Within r²SCAN, a Ga atom (bonded to 4 O; 2.37 Å from the defect) at interstitial H (charge -1; as a hydroxyl; nearest metals Ga at 2.4 Å, In at 2.6 Å, In at 2.6 Å, Zn at 3.0 Å and Ga at 3.2 Å) in amorphous phase of InGaZnO4 (270 K/ps quench) (remark: such values missed their lab check; a learned potential made the glass; it may ionize in a larger cell; metals trap two of the electrons, and in HSE06 such forms are almost never as stable as charge +1; includes a lasting rearrangement of the glass) is found to have a NQCC C_Q for Ga-71 of 18.1 MHz and a ηQ of 0.82.